With r2SCAN meta-GGA, we obtain for Au1 Ga1 O2 (011̄5) in R3̄m, rhombohedral (outermost layer half a plane of Au, subsurface O, from the bulk band edges) an E_vac − E_CBM of 4.93 eV.
Calculations on Ca1 O6 Pd1 Te1 (101̄0) in P3̄1c, trigonal (outermost layer Pd (out of PdTe), subsurface half a plane of O, half a plane of O, Te (out of PdTe) and Ca₂O₄, from the bulk band edges) with HSE06 hybrid DFT yield an E_vac − E_CBM of 3.44 eV.